formula, case, functional, remark, result
β-Si3N4(0001) with 6.0 NH2 and 6.0 NH per nm², "reaction N-H* + P(NMe2)3 → N-P(NMe2)2* + HNMe2 (first ligand exchange), 1.50 nm² cell", r²SCAN+rVV10, charges from the smooth valence density, Bader charge of the reacting H atom at the transition state 0.53 e; Bader charge of the reacting P atom at the transition state 1.86 e
"hydroxylated monoclinic-phase HfO2 (-111), OH site density 2.3 per nm² terminal plus 2.3 per nm² bridging", "reaction O-H* + Sb(OEt)3 → O-Sb(OEt)2* + EtOH (first ligand exchange), surface cell area 1.31 nm²", r²SCAN+rVV10, crowded by its periodic images; other bonds change too; the saddle may be that of another motion, Bader charge of the reacting H atom at the transition state 0.62 e; Bader charge of the reacting Sb atom at the transition state 1.95 e
a-SiO2 surface with an areal OH density of 4.1 × 10¹⁴ cm⁻², "reaction O-H* + O-Nb(OEt)4* → (O)2Nb(OEt)3* + EtOH (later ligand exchange; following O-H* + Nb(OEt)5 → O-Nb(OEt)4* + EtOH; the grafted Nb is bonded to one O and one OH of the surface), 1.45 nm² surface cell", r²SCAN+rVV10, one patch of a glass that a learned potential made; charges from the smooth valence density, Bader charge of the reacting H atom at the transition state 0.64 e; Bader charge of the reacting Nb atom at the transition state 2.85 e
otherwise hydrogen-terminated diamond(110), "reaction H(g) + CH3* → CH4(g) (abstraction by a radical) at a surface C atom, H on an adjacent C, 1.07 nm² surface cell", r²SCAN+rVV10, -, Bader charge of the reacting H atom at the transition state -0.09 e
bare (100) facet of NiO, "etch step *OH + *OH → *O + H2O(g) (H2O forming from OH and a neighbouring OH; once the site has reacted with 2 HBr), surface unit cell of 1.38 nm²", r²SCAN+rVV10, no Hubbard U, Bader charge of the reacting H atom at the transition state 0.62 e
otherwise clean GaN(10-10) surface, "reaction GaCl2* + H* → GaCl* + HCl(g) (elimination from an adsorbed fragment; the group's Cl leaves with the other site's H) at two bonded surface atoms (Ga-H and N-GaCl2), surface cell area 1.32 nm²", r²SCAN+rVV10, the saddle covers only part of the step; the surface rearranged as it relaxed, Bader charge of the reacting H atom at the transition state -0.45 e; Bader charge of the reacting Cl atom at the transition state -0.61 e